| crystal | case | theory | remark | shortest pseudocubic lattice parameter [Å] | b<sub>pc</sub> (a<sub>pc</sub> ≤ b<sub>pc</sub> ≤ c<sub>pc</sub>) [Å] | longest pseudocubic lattice parameter [Å] |
|---|---|---|---|---|---|---|
| tetragonal (P42/nmc) Hf<sub>0.25</sub>Zr<sub>0.75</sub>O<sub>2</sub> with uncompensated O vacancies on 6.25% of the O sites | fully relaxed, single Zr<sub>24</sub>Hf<sub>8</sub>O<sub>60</sub> SQS | DFT-r2SCAN | not checked against measurements | 5.071 | 5.081 | 5.193 |
| charge-compensated Y-doped tetragonal Hf<sub>0.25</sub>Zr<sub>0.75</sub>O<sub>2</sub> (P42/nmc) with Y on 12.5% of cation sites and vacancies on 3.12% of O sites | fully relaxed, single Zr<sub>21</sub>Hf<sub>7</sub>Y<sub>4</sub>O<sub>62</sub> SQS | DFT-r2SCAN | not checked against measurements; the tetragonal cell is distorted, and is tetragonal only on average | 5.134 | 5.136 | 5.167 |
| O-deficient, Gd-doped monoclinic ZrO<sub>2</sub> (P21/c), 6.25% of cation sites holding Gd and 1.56% of O sites empty for charge neutrality | in-plane cell vectors of the polar phase's (001) plane scaled by +1% biaxial strain, own orientation of lowest energy, one special quasi-random Zr<sub>30</sub>Gd<sub>2</sub>O<sub>63</sub> cell | DFT (LDA) | not checked against measurements | 5.093 | 5.233 | 5.268 |
| Ti-doped tetragonal Hf<sub>0.5</sub>Zr<sub>0.5</sub>O<sub>2</sub> (P42/nmc) with 6.25% of the cation sites substituted | in-plane cell vectors of the polar phase's (001) plane scaled by -3% biaxial strain, own orientation of lowest energy, one special quasi-random Hf<sub>15</sub>Zr<sub>15</sub>Ti<sub>2</sub>O<sub>64</sub> cell | DFT (LDA) | not checked against measurements | 4.827 | 5.030 | 5.180 |
| P42/nmc-phase HfO<sub>2</sub> with 3.12% Y and 3.12% Sc cation substitution, compensated by vacancies on 1.56% of the O sites | fully relaxed, single Hf<sub>30</sub>YScO<sub>63</sub> SQS | DFT-r2SCAN | not checked against measurements; the tetragonal cell is distorted, and is tetragonal only on average | 5.071 | 5.100 | 5.194 |
| non-polar orthorhombic (Pbcn) HfO2 with Zr on 25% of the cation sites, with the dopants filling adjacent cation planes in turn, normal to the polar phase's a axis | relaxed lattice, Hf<sub>24</sub>Zr<sub>8</sub>O<sub>64</sub> simulation cell | DFT (LDA) | - | 4.906 | 5.146 | 5.632 |
| Hf<sub>0.5</sub>Zr<sub>0.5</sub>O<sub>2</sub> in the tetragonal P42/nmc structure with Ga replacing 6.25% of the cations and F replacing 3.12% of the anions | fully relaxed, single Hf<sub>15</sub>Zr<sub>15</sub>Ga<sub>2</sub>O<sub>62</sub>F<sub>2</sub> SQS | DFT-PBEsol | not checked against measurements | 5.061 | 5.063 | 5.190 |
| ZrO<sub>2</sub> in the monoclinic P21/c phase with cation-site fractions of 3.12% La and 3.12% Y and a compensating O-site vacancy fraction of 1.56% | fully relaxed, single Zr<sub>30</sub>LaYO<sub>63</sub> SQS | DFT-HSE06 | not checked against measurements | 5.172 | 5.222 | 5.343 |
| antipolar orthorhombic (Pbca) Hf<sub>0.5</sub>Zr<sub>0.5</sub>O<sub>2</sub> doped with 3.12 cat.% Ce | fully relaxed, single Zr<sub>16</sub>Hf<sub>15</sub>CeO<sub>64</sub> SQS | DFT (LDA) | - | 4.984 | 5.030 | 5.202 |
| monoclinic HfO<sub>2</sub>, space group P21/c, with Ti substituted on 6.25% of the cation sublattice | in-plane cell vectors of the polar phase's (111) plane scaled by +2% biaxial strain, own orientation of lowest energy, one special quasi-random Hf<sub>30</sub>Ti<sub>2</sub>O<sub>64</sub> cell | DFT-r2SCAN | not checked against measurements | 4.930 | 5.108 | 5.291 |
| Ce-doped tetragonal HfO<sub>2</sub> (P42/nmc) with 37.5% of the cation sites substituted | fully relaxed, single Hf<sub>20</sub>Ce<sub>12</sub>O<sub>64</sub> SQS | r2SCAN+rVV10 | the tetragonal cell is distorted, and is tetragonal only on average | 5.195 | 5.220 | 5.298 |
| tetragonal P42/nmc HfO<sub>2</sub> with Y and Nb substituting 6.25% and 6.25% of the cations, respectively | in-plane cell vectors of the polar phase's (001) plane scaled by -2% biaxial strain, own orientation of lowest energy, one special quasi-random Hf<sub>28</sub>Y<sub>2</sub>Nb<sub>2</sub>O<sub>64</sub> cell | DFT (LDA) | not checked against measurements; the tetragonal cell is distorted, and is tetragonal only on average | 4.889 | 5.085 | 5.178 |
| charge-compensated Gd-doped tetragonal Hf<sub>0.5</sub>Zr<sub>0.5</sub>O<sub>2</sub> (P42/nmc) with Gd on 6.25% of cation sites and vacancies on 1.56% of O sites | in-plane cell vectors of the polar phase's (111) plane scaled by -3% biaxial strain, own orientation of lowest energy, one special quasi-random Hf<sub>15</sub>Zr<sub>15</sub>Gd<sub>2</sub>O<sub>63</sub> cell | DFT-PBEsol | not checked against measurements; the tetragonal cell is distorted, and is tetragonal only on average | 5.107 | 5.117 | 5.213 |
| charge-compensated Dy-doped tetragonal ZrO<sub>2</sub> (P42/nmc) with Dy on 6.25% of cation sites and vacancies on 1.56% of O sites | fully relaxed, single Zr<sub>30</sub>Dy<sub>2</sub>O<sub>63</sub> SQS | DFT (LDA) | not checked against measurements | 5.046 | 5.056 | 5.097 |
| charge-compensated La-doped tetragonal HfO<sub>2</sub> (P42/nmc) with La on 6.25% of cation sites and vacancies on 1.56% of O sites | in-plane cell vectors of the polar phase's (111) plane scaled by -3% biaxial strain, own orientation of lowest energy, one special quasi-random Hf<sub>30</sub>La<sub>2</sub>O<sub>63</sub> cell | DFT-r2SCAN | not checked against measurements; the tetragonal cell is distorted, and is tetragonal only on average | 5.091 | 5.120 | 5.164 |
| antipolar Pbca phase of ZrO<sub>2</sub> with 3.12% of anion sites occupied by N and 1.56% of O sites left vacant for charge compensation | relaxed lattice, Zr<sub>32</sub>O<sub>61</sub>N<sub>2</sub> simulation cell | r2SCAN+rVV10 | not checked against measurements | 5.039 | 5.105 | 5.257 |
| O-deficient, Mg-doped monoclinic HfO<sub>2</sub> (P21/c), 6.25% of cation sites holding Mg and 3.12% of O sites empty for charge neutrality | in-plane cell vectors of the polar phase's (001) plane scaled by +2% biaxial strain, own orientation of lowest energy, one special quasi-random Hf<sub>30</sub>Mg<sub>2</sub>O<sub>62</sub> cell | DFT-r2SCAN | not checked against measurements | 5.119 | 5.135 | 5.324 |
| monoclinic HfO<sub>2</sub>, space group P21/c, with Sc on 9.38% and P on 9.38% of cation sites | fully relaxed, single Hf<sub>26</sub>Sc<sub>3</sub>P<sub>3</sub>O<sub>64</sub> SQS | DFT (LDA) | not checked against measurements | 5.029 | 5.093 | 5.249 |
| calcium-doped monoclinic Hf<sub>0.5</sub>Zr<sub>0.5</sub>O<sub>2</sub>, S.G. P21/c, 3.12% cation-site doping, O-site vacancies 1.56% compensating and 3.12% uncompensated | fully relaxed, single Zr<sub>16</sub>Hf<sub>15</sub>CaO<sub>61</sub> SQS | DFT-PBEsol | not checked against measurements | 5.112 | 5.188 | 5.292 |
| tetragonal (P42/nmc) Hf0.5Zr0.5O2 with In on 18.8% of the cation sites and compensating vacancies on 4.69% of the O sites | stress-free, one quasi-random Hf13Zr13In6O61 cell | DFT (LDA) | not checked against measurements; the tetragonal cell is distorted, and is tetragonal only on average; nearer to cubic than to tetragonal | 5.057 | 5.058 | 5.073 |
| antipolar orthorhombic (Pbca) ZrO2 with Y on 6.25% of the cation sites and compensating vacancies on 1.56% of the O sites | clamped to the polar phase's (111) plane at +3% biaxial strain, in its own lowest orientation, one quasi-random Zr30Y2O63 cell | DFT-PBEsol | not checked against measurements | 5.116 | 5.156 | 5.307 |
| antipolar orthorhombic (Pbca) HfO2 with Lu on 6.25% of the cation sites and Nb on 6.25% of the cation sites | stress-free, one quasi-random Hf28Lu2Nb2O64 cell | r2SCAN+rVV10 | not checked against measurements | 4.995 | 5.053 | 5.221 |
| Hf<sub>0.5</sub>Zr<sub>0.5</sub>O<sub>2</sub> in the monoclinic P21/c phase with cation-site fractions of 6.25% Y and 6.25% Sc and a compensating O-site vacancy fraction of 3.12% | fully relaxed, single Hf<sub>14</sub>Zr<sub>14</sub>Y<sub>2</sub>Sc<sub>2</sub>O<sub>62</sub> SQS | DFT (LDA) | not checked against measurements | 5.116 | 5.146 | 5.264 |
| Te-doped tetragonal ZrO<sub>2</sub> (P42/nmc) with 12.5% of the cation sites substituted | fully relaxed, single Zr<sub>28</sub>Te<sub>4</sub>O<sub>64</sub> SQS | DFT-PBEsol | not checked against measurements | 5.113 | 5.119 | 5.224 |